Computed values

When cubic Al2RhRu(110) (Fm-3m) (10.5 Å thick film) is calculated with HSE, the E_vac − E_F is 4.75 eV.
We ran r²SCAN on antimony incorporated on the germanium sublattice (site 9 of 11) in triclinic SnGe11 (P1) (1 in every 33 substituted) and found that its DOS near E_F (about ±0.4 eV) is 0.179 states/eV per atom.
When a neutral cesium vacancy in cubic WNaCs2F6 (Fm-3m) (supercell of 30 atoms) is calculated with r²SCAN, the avg. 1NN radial relaxation around the defect (+ outward, − inward) is 0.042 Å and the largest displacement magnitude among host-lattice atoms is 0.133 Å.
We ran BEEF-vdW on indium incorporated on the tin sublattice in Ni3Sn-type SnMn3 (1 in every 6 substituted) (remark: doubtful: the result may owe much to the strain of another method's geometry) and found that its DOS near E_F (about ±0.4 eV) is 1.000 states/eV per atom, its spin polarisation near the Fermi level is -35.57 %, its net μ_spin per cell is 56.97 μ_B and its max. atomic spin moment m_s is 3.209 μ_B.
When monoclinic Ag2RbCsSSe (Pm) is calculated with HSE, the volume per atom is 38.3 Å³/atom.
When tetragonal PdRh4Ti5(101) (P4/mmm) (11.5 Å thick film) is calculated with HSE, the theoretical energy band gap is 0.00 eV.
When Ti5Mo (Cmmm) is calculated with HSE, the DOS near E_F (about ±0.4 eV) is 0.797 states/eV per atom.
We ran GGA-PBEsol on the (001) surface of NiTi (Pnma) (10.1 Å film) and found that its specific surface energy is 2.33 J m⁻².